silanol-terminated SiO₂ (α-cristobalite, (101) face) with 4.9 single ≡Si–OH sites per nm², C atom (in CH3Cl2HfO; bonded to 3 H and O) of the adsorbed product of the step O-HfCl3* + MeOH → O-HfCl2(OMe)* + HCl (earlier: HfCl4 binds at O-H and loses Cl as HCl), at a coverage of 0.61/nm²
functional: r2SCAN+rVV10
remark: the product may have lower forms
C-H bond distance: 1.09 Å
C-O bond distance: 1.42 Å
z − z(top heavy atom of the adsorbate-free surface): 1.3 Å

alpha-alumina, nearest-neighbor Ge_Al–Hᵢ pair, charge +1, spin 1/2, about C1 symmetry, nucleus: O with 3 Al at 1.87 to 1.94 Å and 1 Ge at 2.14 Å, 2.14 Å from the atom with the most spin
functional: PBEsol on HSE06 geometries
remark: this charge is never the stable one
Fermi contact hyperfine coupling a_iso of ¹⁷O: -69.6 MHz
¹⁷O anisotropic HFCC A_aniso (A∥ = A_iso + 2A_aniso): -13.3 MHz
¹⁷O quadrupole coupling constant: 2.21 MHz
Voronoi atomic spin population ρ: 0.087 electrons

otherwise clean 2×1-reconstructed Si(001) with one Sb atom at the closest like top site that shares no bond with the site, reaction H* + H* → H2(g) (recombinative desorption) at neighbouring atoms of two dimers in one row (Si-H and Si-H), 2.36 nm² supercell
functional: HSE06-D3(BJ)//r2SCAN+rVV10
remark: r2SCAN+rVV10 missed its lab check on barriers; a bare dimer is flat rather than buckled in some state
energy barrier: 2.25 eV
reverse activation energy from the adsorbed products: 0.13 eV

ligand-exchange pathway from Pt(CH₃)₂(CO)₂ + AlCl₃ to Pt(CH₃)Cl(CO)₂ + Al(CH₃)Cl₂ in the gas phase
functional: PW6B95-D3(BJ)//ωB97X-D3(BJ)
remark: not checked against measurements; the saddle lies below the separated products
298 K activation enthalpy for the singlet channel measured from the separated-reactant asymptote: -0.1 kJ mol⁻¹

loss of one F atom from adsorbed Zn(C₂H₅)F to the Ru(0001) surface, leaving Zn(C₂H₅)* and F*
functional: harmonic transition-state theory on r2SCAN+rVV10//rev-vdW-DF2
remark: the same calculation in rev-vdW-DF2 missed its lab check on barriers
log10 of the rate constant of the forward reaction in s⁻¹ at 200 °C: 11.4
log10 of the rate constant of the forward reaction in s⁻¹ at 300 °C: 11.7
log10 of the rate constant of the forward reaction in s⁻¹ at 400 °C: 11.9
log10 of the reverse reaction rate per site in s⁻¹ at unit coverages and 300 °C: 11.5
reactive sticking coefficient at 300 °C (log10): 0.0

monoclinic hafnium oxide, Ni_Hf, ground-state structure at each charge state q
functional: r2SCAN
remark: the spin is unsure; not checked against measurements
relaxation volume in charge state -1 with the Fermi level at the valence band maximum: -1.2 Å³
ΔV_rel (q = -1, EF = EC): -2.1 Å³

thermal ALD of Al3Ti on Al-terminated Al3Ti(110) from Ti(N(CH3)2)2Cl2, then Al(CH3)3, then H2, doses: 10 Pa for 2 s then 100 Pa for 10 s then 100 Pa for 10 s, with 5 s purges
functional: a mean-field microkinetic model on rev-vdW-DF2 (worse than guessing on published processes)
remark: this model missed its lab check; growth from the precursor alone may be false; the model has no sink for the precursor's carbon, so any that stays limits growth; saturation is unsure, as dense layers rebuild the surface; the cycles deposit an excess of the co-reactant's metal, with solid C favoured; the co-reactant alone keeps depositing its own metal; the precursor alone deposits more if its residues can form a compound
net GPC (Al, 400 °C): 2.5 atoms/nm²
net GPC (Ti, 400 °C): 0.00 atoms/nm²

gas-phase reaction Ba(triaz)2 → Ba(triaz) + triaz, triaz: 1,3-diisopropyltriazenido
functional: a collision-limit estimate on ωB97M-V//PBE0-D3(BJ)
remark: not checked against measurements
common logarithm of an upper bound on the high-pressure-limit rate constant in s⁻¹ at 200 °C: -22.8
common logarithm of an upper bound on the high-pressure-limit rate constant in s⁻¹ at 300 °C: -15.0
common logarithm of an upper bound on the high-pressure-limit rate constant in s⁻¹ at 400 °C: -9.5

gaseous Zr(NH2)(NMe2)⁻, doublet, anion of: amido(dimethylamido)zirconium
functional: ωB97X-D3(BJ)
Hirshfeld charge of the zirconium atom: -0.27 e
total Hirshfeld charge of the coordinated NH2 group: -0.33 e
net Hirshfeld charge on the dimethylamide ligand: -0.40 e
Hirshfeld atomic spin population of zirconium: 0.98
spin population of the amido fragment from Hirshfeld analysis: 0.00
Hirshfeld spin density on the NMe2 ligand: 0.01

(100)-oriented Si substrate (2×1, every dimer atom bonded to one H) relative to an amorphous SiO₂ substrate (4.1 OH/nm²), initial uptake of tricarbonyl(trimethylenemethane)ruthenium with no inhibitor, 10 Pa precursor partial pressure
functional: transition-state theory on optB88-vdW//r2SCAN+rVV10 (no better than guessing on published processes)
remark: r2SCAN+rVV10 missed its lab check on sticking probabilities; first steps on ideal surfaces, not a film's selectivity; one patch of a glass that a learned potential made; the limits are for a further step that takes 1 s or no time; the reference surface relaxed to a lower form; the slab has a lower form; this approach missed its lab check on selectivity; uptake on H-terminated Si is rough
lower bound of the common logarithm of the H-terminated Si to SiO₂ uptake-rate ratio at T = 250 °C: -9.2
lower bound of the common logarithm of the H-terminated Si to SiO₂ uptake-rate ratio at T = 350 °C: -7.7
upper bound on log10 of the ratio of the uptake rate on H-terminated Si to that on SiO₂ at 250 °C: -7.0
upper bound on log10 of the ratio of the uptake rate on H-terminated Si to that on SiO₂ at 350 °C: -3.8

adsorbed CHNH₂ on Si/Ti-terminated Ti₅Si₃(0001)
functional: rev-vdW-DF2
remark: the program warned about an electronic state
net charge of the adsorbed species by Bader analysis: -0.92 e
adsorption-induced work function change at a coverage of one adsorbate per 1.44 nm²: -0.41 eV
wavenumber of the stiffest harmonic adsorbate mode: 3442 cm-1

gas-phase bond fission of GeF₃I yielding GeF₂I + F
functional: PBE0-D3(BJ)//ωB97X-D3(BJ)
remark: not checked against measurements
bond dissociation energy D_0: 4.91 eV